Calculated properties

PET-OMat-S (machine-learned potential) run on Ni₈Co₄Fe [C2/m] finished: volume = 10.9 Å3/atom
MGGAC run on CdAt2 [R-3m], sheet, 2 layers finished: direction-averaged hole mass mh (harmonic mean) = 0.586 m_0
DFT-HSE06 run on Zn₂CdMg₂Se₅ [Imm2], Sb_Se defect (next to 3 Mg and 1 Zn), 5% Sb finished: calculated HOMO-LUMO gap = 1.107 eV, total spin magnetic moment of the cell = 1 Bohr magnetons, max. atomic spin moment ms = 0.448 Bohr magnetons
HISS run on Ba₂SeH₂ [P-3m1], (10-11) slab, 6.9 Å film finished: ionisation energy = 4.33 eV
DFT-r2SCAN run on PtTa [Cmcm], (110) slab, 8.1 Å film finished: near-Fermi-level density of states (DOS, window half-width ≈ 0.2 eV) = 0.540 states/eV per atom
rev-vdW-DF2 run on SbH₄I [P4/nmm] finished: direction-averaged hole mass mh (harmonic mean) = 0.742 m_0, Hill shear modulus = 8.31 GPa, Hill-averaged Young's modulus = 21.29 GPa, c11 = 28.28 GPa, c12 = 3.62 GPa, c13 = 14.86 GPa
DFT-r2SCAN run on WNb₂S₄Se₂, P_Se defect in a sheet, 1 in 8 (remark: doubtful) finished: electron work function = 6.05 eV
DFT-HSE06 run on Y6ZnTe3S2 [C2/m], Cl substituting for S, 1 in 6 finished: substitution energy E_sub = 1.64 eV
PBEsol+DMFT run on K2NiPbN6O12 [Fm-3], neutral N vacancy, 44-atom cell finished: highest long-lived on-site d-electron moment in the paramagnetic (PM) phase = 1.645 Bohr magnetons, instantaneous d-shell moment (maximum over sites) = 1.766 Bohr magnetons
DFT-PBEsol run on Ga₂Zn₂Sc [I4/mmm], Al_Ga defect, 1 in 10 finished: near-Fermi-level density of states (DOS, window half-width ≈ 0.4 eV) = 0.265 states/eV per atom
HISS run on Sn₂HfBa₃O₉ [P-3m1] finished: calculated largest eigenvalue gap in the neighborhood of the Fermi level = 5.712 eV, calculated HOMO-LUMO gap = 5.712 eV
SOGGA run on Ti2Ni [Fd-3m] finished: near-Fermi-level density of states (DOS, window half-width ≈ 0.4 eV) = 1.445 states/eV per atom
MACE-MPA-0 (machine-learned potential) run on CoNi3Cu10 [C2] finished: isotropic aggregate VS = 2.524 km s⁻¹, elastic Debye temperature θD = 371.5 K
DFT-PBEsol run on Ga₆ScLa [P4/mmm], Al_Ga defect (next to 8 Ga, 2 La and 2 Sc), 1 in 24 finished: near-Fermi-level density of states (DOS, window half-width ≈ 0.4 eV) = 0.443 states/eV per atom
DD-PBE0 run on CaPb2SnTe4 [P2/m], neutral Te vacancy (next to 1 Ca, 3 Pb and 2 Sn), 32-atom cell finished: calculated largest eigenvalue gap in the neighborhood of the Fermi level = 0.783 eV, calculated HOMO-LUMO gap = 0.783 eV
r2SCAN+D3(BJ) run on Nb₂Se₃Te [P-6m2] finished: a = 3.503 Å, lattice constant c = 26.43 Å
DFT-r2SCAN run on CoAgCu5 [R3m], (11-20) surface, 3.9 Å film finished: near-Fermi-level density of states (DOS, window half-width ≈ 0.2 eV) = 0.322 states/eV per atom, spin polarisation in the vicinity of the Fermi level = -22.46 %, max. atomic spin moment ms = 2.119 Bohr magnetons
HSE06+D3(BJ) run on Ga₃In₅Se₈ [Pm] finished: calculated largest eigenvalue gap in the neighborhood of the Fermi level = 1.211 eV, calculated HOMO-LUMO gap = 1.211 eV
DFT-HSE06 run on wolframite-type magnesium tungstate, Cu_Mg defect, 1 in 4 finished: calculated HOMO-LUMO gap = 3.136 eV, total spin magnetic moment of the cell = 1 Bohr magnetons, max. atomic spin moment ms = 0.810 Bohr magnetons
WC run on CoMo₅Ta₆ [Immm], (001) slab, 13.5 Å film finished: near-Fermi-level density of states (DOS, window half-width ≈ 0.2 eV) = 0.848 states/eV per atom
r2SCAN+rVV10 run on ZrTl₂Br₆ [R-3], isolated sheet, 2 layers finished: EA = 4.01 eV
LAK run on Cd2Hg2SSe3 [Amm2] finished: direction-averaged hole mass mh (harmonic mean) = 0.147 m_0
DFT-PBEsol run on PdIrLa [Imma] finished: volume = 18.8 Å3/atom
DFT-HSE06 run on VRb₂As₂ [Ibam], Cr_V defect, 1 in 6 finished: calculated largest eigenvalue gap in the neighborhood of the Fermi level = 0.302 eV, calculated HOMO-LUMO gap = 0.302 eV, total spin magnetic moment of the cell = 7 Bohr magnetons, max. atomic spin moment ms = 3.163 Bohr magnetons